Simulation summary

A surface Ru atom (bonded to 9 Ru, and to Ti and I of the adsorbate; level with the adsorbate-free surface's top heavy atom; one of 3 alike) beside reacted TiI4 (split into I3Ti (on Ru) and I (on Ru)) on clean (0001) surface of ruthenium (adsorbate coverage of 0.99 per nm²) was studied in PBEsol ΔSCF on r²SCAN+rVV10 geometries (remark: its lab check passed, but had no case like this; other products may be lower), where its E_B(Ru 3d5/2) (E_F = 0, calibrated to one experimental line) equals 279.71 eV and its Ru 3d5/2 chemical shift referenced to the substrate's own Ru 3d5/2 line equals -0.28 eV.
Within r²SCAN ΔSCF on r²SCAN+rVV10 geometries, a surface Ru atom (bonded to 6 Al and 4 Ru, and to C and O of the adsorbate; level with the adsorbate-free surface's top heavy atom) beside intact adsorbed acetone on pristine RuAl (110) facet (adsorbate coverage of 1.00 per nm²) (remark: its lab check passed, but had no case like this; its calibration, in a metal, may not carry over) is found to have an E_B(Ru 3d5/2) (E_F = 0, calibrated to one experimental line) of 279.16 eV.